First-principles data

Formula & Space group & Functional & Remark & E$_{f}$ [eV atom⁻¹] \\
\hline
CaCu$_{2}$Hf & P4/mmm & AM05 & - & 0.0 \\
Be$_{2}$CdHgS$_{4}$ & I$\bar{4}$ & PBEsol & - & -0.7 \\
NbPt$_{2}$Se$_{4}$Te$_{2}$ & C2/m & HSE06 & doubtful: it includes the strain energy of another functional's geometry & -0.4 \\
AlLiO$_{4}$Zn$_{2}$ & I$\bar{4}$2m & HSE06 & - & -2.2 \\
Al$_{4}$NiRh$_{3}$ & P4/mmm & LAK & - & -1.0 \\
B5N3P2 & Cm & BEEF-vdW & doubtful: it includes the strain energy of another functional's geometry & -0.5 \\
ZrSb$_{2}$ (zirconium diantimonide) & P4/nmm & PET-OMAD-S (machine-learned potential) & - & -0.6 \\
CuPSe & Pnma & LDA & - & -0.1 \\
BaHLiSe & P4/nmm & mBEEF & - & -1.2 \\
As$_{4}$BeMgPb$_{2}$ & I$\bar{4}$ & PBEsol & - & 0.0 \\
LiNbO$_{6}$Se & R3 & PBEsol & doubtful: two programs disagree under PBEsol & -1.7 \\
Ge$_{2}$S$_{5}$SbSc & Cm & LDA & doubtful: it includes the strain energy of another functional's geometry & -0.8 \\
L12 Pt3In & Pm-3m & SG4 & - & -0.4 \\
CuInO$_{3}$SSr$_{2}$ & P4/nmm & HSE06 & - & -1.9 \\
Ba$_{2}$HfO$_{6}$Ta & Fm$\bar{3}$m & LDA & - & -3.6 \\
Al$_{2}$NbTi & P4/mmm & LAK & - & -0.5 \\